| crystal | symmetry | functional | result | expt. |
|---|---|---|---|---|
| Sc₆MnNi | P-4, No. 81 | r²SCAN | largest site-resolved magnetic moment 3.71 μ_B; saturation magnetisation μ_0M_s 0.00 T; modulus of the electron spin polarization P(EF) 0.00 %; lowest energy among non-FM spin configurations, referenced to FM -8 meV per magnetic atom | - |
| BaMgO₂ | P4/nmm, No. 129 | r²SCAN | volume 15.1 Å^3/atom | - |
| In2SbSe5 | C2/m | r2SCAN+rVV10 | magnetic moment per atom 0.00 μB per atom | - |
| Cu₂O | Pn-3m, No. 224 | r2SCAN+rVV10 | formation energy per atom -0.49 eV atom⁻¹ | formation enthalpy = -168.6 kJ/mol (cubic) |